{"formula": "Mg8Ni2Pd", "sg": "C2/m, #12", "xc": "DFT-r2SCAN", "elastic constant C44 [GPa]": 35.5, "elastic constant C55 [GPa]": 5.4, "elastic constant C66 [GPa]": 45.7, "elastic constant C15 [GPa]": -15.6, "elastic constant C25 [GPa]": 5.2, "elastic constant C35 [GPa]": 4.8}
{"formula": "MnCu2Au2", "sg": "C2/m, #12", "xc": "DFT-r2SCAN", "elastic constant C11 [GPa]": 197, "elastic constant C12 [GPa]": 127, "elastic constant C13 [GPa]": 109, "elastic constant C22 [GPa]": 169, "elastic constant C23 [GPa]": 130, "elastic constant C33 [GPa]": 183}
{"formula": "Hf2Pt2InBi", "sg": "I-42d, #122", "xc": "DFT-r2SCAN", "elastic constant C11 [GPa]": 209, "elastic constant C12 [GPa]": 105, "elastic constant C13 [GPa]": 103, "elastic constant C33 [GPa]": 206, "elastic constant C44 [GPa]": 67.2, "elastic constant C66 [GPa]": 66.9}
{"formula": "WMo3", "sg": "Cm, #8", "xc": "DFT-r2SCAN", "elastic constant C44 [GPa]": 117, "elastic constant C55 [GPa]": 114, "elastic constant C66 [GPa]": 172, "elastic constant C15 [GPa]": 0.1, "elastic constant C25 [GPa]": -0.2, "elastic constant C35 [GPa]": -0.2}
{"formula": "MgCd4Se5", "sg": "I-4, #82", "xc": "r²SCAN+rVV10", "elastic constant C11 [GPa]": 69.2, "elastic constant C12 [GPa]": 42.7, "elastic constant C13 [GPa]": 47.7, "elastic constant C33 [GPa]": 64.1, "elastic constant C44 [GPa]": 22.3, "elastic constant C66 [GPa]": 17.2}
{"formula": "SrTe2O5", "sg": "P21/c", "xc": "DFT-r2SCAN", "elastic constant C11 [GPa]": 69.3, "elastic constant C12 [GPa]": 7.4, "elastic constant C13 [GPa]": 22.6, "elastic constant C22 [GPa]": 42.7, "elastic constant C23 [GPa]": 7.6, "elastic constant C33 [GPa]": 50.9}
{"formula": "Ag2ZnF8", "sg": "P21/c", "xc": "DFT-r2SCAN", "elastic constant C44 [GPa]": 17.1, "elastic constant C55 [GPa]": 37.4, "elastic constant C66 [GPa]": 5.8, "elastic constant C15 [GPa]": -0.8, "elastic constant C25 [GPa]": -0.8, "elastic constant C35 [GPa]": 14.3}
{"formula": "Sr2Ca(BO3)2", "sg": "C2/m", "xc": "DFT-r2SCAN", "elastic constant C44 [GPa]": 23.0, "elastic constant C55 [GPa]": 54.2, "elastic constant C66 [GPa]": 47.4, "elastic constant C15 [GPa]": 31.3, "elastic constant C25 [GPa]": -5.1, "elastic constant C35 [GPa]": -3.9}
{"formula": "CaNiPt", "sg": "Imma, #74", "xc": "DFT-r2SCAN", "elastic constant C44 [GPa]": 58.2, "elastic constant C55 [GPa]": 66.9, "elastic constant C66 [GPa]": 46.0}
{"formula": "Hf2MnFe3", "sg": "R-3m, #166", "xc": "DFT-r2SCAN", "elastic constant C11 [GPa]": 291, "elastic constant C12 [GPa]": 97.2, "elastic constant C13 [GPa]": 72.5, "elastic constant C33 [GPa]": 278, "elastic constant C44 [GPa]": 79.9, "elastic constant C14 [GPa]": 8.8}
{"formula": "YGaTe3", "sg": "Ama2, #40", "xc": "r²SCAN+rVV10", "remark": "elastically unstable", "elastic constant C11 [GPa]": 64.4, "elastic constant C12 [GPa]": 10.9, "elastic constant C13 [GPa]": 13.4, "elastic constant C22 [GPa]": 21.2, "elastic constant C23 [GPa]": 5.2, "elastic constant C33 [GPa]": 52.7}
{"formula": "RbNa2TaSe4", "sg": "I-42m, #121", "xc": "r²SCAN+rVV10", "elastic constant C11 [GPa]": 45.1, "elastic constant C12 [GPa]": 17.5, "elastic constant C13 [GPa]": 12.7, "elastic constant C33 [GPa]": 25.4, "elastic constant C44 [GPa]": 5.9, "elastic constant C66 [GPa]": 0.1}
{"formula": "ZrCr2", "sg": "Cmcm, #63", "xc": "DFT-r2SCAN", "elastic constant C11 [GPa]": 169, "elastic constant C12 [GPa]": 48.0, "elastic constant C13 [GPa]": 27.7, "elastic constant C22 [GPa]": 138, "elastic constant C23 [GPa]": 65.5, "elastic constant C33 [GPa]": 142}
{"formula": "Sr2Sb2S5", "sg": "P21/c", "xc": "r²SCAN+rVV10", "elastic constant C46 [GPa]": -1.8}
{"formula": "VCoNi6", "sg": "Amm2, #38", "xc": "DFT-r2SCAN", "elastic constant C11 [GPa]": 292, "elastic constant C12 [GPa]": 168, "elastic constant C13 [GPa]": 189, "elastic constant C22 [GPa]": 316, "elastic constant C23 [GPa]": 164, "elastic constant C33 [GPa]": 299}
{"formula": "Ba3Al2N4", "sg": "C2/c, #15", "xc": "DFT-r2SCAN", "elastic constant C11 [GPa]": 121, "elastic constant C12 [GPa]": 55.4, "elastic constant C13 [GPa]": 54.9, "elastic constant C22 [GPa]": 139, "elastic constant C23 [GPa]": 51.0, "elastic constant C33 [GPa]": 131}